r2SCAN run on Pd3Hf(0001) surface (R-3m, No. 166), 4.6 Å thin film finished: electron work function = 4.78 eV
HISS run on GaPd2Pt3(010) surface (C2/m, No. 12), 8.4 Å thin film finished: electron work function = 5.11 eV